First-principles data

silicon(IV) oxide (#1), Nb on the Si site (Nb_Si) (site 2 of 4), 5% Nb-doped by DFT-PBEsol (remark: doubtful: differences from other cells or methods may come from unequal k-meshes, smearings or other settings) => maximum spin magnetic moment on a single atom 0.429 μB
Ba3SrFe2O9 (#164) by DFT (r2SCAN) (remark: not the ground state) => maximum spin magnetic moment on a single atom 2.429 μB
ferric antimonate (#65) by hybrid DFT (HSE06) => maximum spin magnetic moment on a single atom 4.214 μB
nickel metasilicate(001) (#15), 4.9 Å thick film by BEEF-vdW => maximum spin magnetic moment on a single atom 1.618 μB
Ag2FeSnSeS3 (#31) by hybrid DFT (HSE06) (remark: not the ground state) => maximum spin magnetic moment on a single atom 3.443 μB
BaMoF6, (11-20) film, about 11 Å thick (on the ordered crystal's own axes), with Cl for the outermost F by HISS => maximum spin magnetic moment on a single atom 1.310 μB
MgMnSe2O8 (#119) by DFT-PBEsol => maximum spin magnetic moment on a single atom 4.452 μB
Sr4RuO6 (#167) by DFT (r2SCAN) => maximum spin magnetic moment on a single atom 1.498 μB